Calculated properties

* AuAlSn$_{2}$ (space group P-3m1): MACE-MPA-0 (machine-learned potential) heat of formation -0.11 eV per atom